First-principles data

We ran r²SCAN on tetragonal CuIn3Sb2Te2 (P-4m2, tetragonal) (remark: no self-trapped carrier was found) and found that its hole self-trapping energy is 0.00 eV. When the (100) surface of iridarsenite (IrAs2) (P21/c) is calculated with the study of adsorption in HSE06 (starting from r2SCAN's structures), the adsorption energy of H by HSE06 is -0.44 eV. We ran HSE06 on trigonal K2Ca2Si2O7 (P-31m, trigonal) and found that its calculated least direct gap is 6.81 eV. When tetragonal RbInTe2 (I-42d, tetragonal) is calculated with HSE06, the calculated band gap is 1.9 eV. When the rhombohedral LuFe2Co (01-12) surface (R-3m, rhombohedral) (slab: large) is calculated with r²SCAN, the adsorption energy of H2O by r2SCAN is -1.14 eV, the adsorption energy of NH3 by r2SCAN is -1.23 eV and the adsorption energy of H2O less that of NH3 by r2SCAN is 0.094 eV. When Ta2Ge (Pnma) is calculated with LDA, the magnetic moment is 0.0 μB/atom. We ran r2SCAN+rVV10 on trigonal YAuTe2 (P3m1, trigonal) and found that its shear modulus is 15 GPa and its Young's modulus is 41 GPa. When the (0001) surface of Li2BaMg(PO4)2 (P-3) is calculated with r²SCAN (remark: may be polar), the surface energy is 2.3 J/m2. We ran r²SCAN on the orthorhombic NbCo2B4 (112) surface (Immm, orthorhombic) (spin-unpolarized) and found that its surface energy is 2.5 J/m2. We ran r2SCAN, against HSE06's band edges on B on the N site in c-BN and found that its defect's donor level, below the conduction-band bottom is 4.20 eV, its peak of the defect's emission is 1.06 eV and its defect's classical barrier to capture is 0.42 eV. When tetragonal Y2Ge2O7 (P43212, tetragonal) is calculated with r²SCAN, the density is 5.02 g/cm³, the energy above competing phases is 8 meV/atom and the cohesive energy is 6.11 eV/atom. When the orthorhombic SnIBr (301) surface (Pnma, orthorhombic) is calculated with r2SCAN+rVV10, the surface energy is 0.2 J/m2. We ran r²SCAN on monoclinic Y5Si4 (P21/c, monoclinic) (remark: another defect is cheaper) and found that its energy of the cheapest swap of two unlike atoms is 4.01 eV. We ran r²SCAN on orthorhombic Ba2Rh2Pb (Immm, orthorhombic) and found that its volume is 28 Å³/atom. When orthorhombic ZrCuGe (Pnma, orthorhombic) is calculated with r²SCAN, the volume is 16 Å³/atom. When monoclinic Th3OsTe2 (C2/m, monoclinic) is calculated with r2SCAN+rVV10, the calculated band gap is 0.0 eV.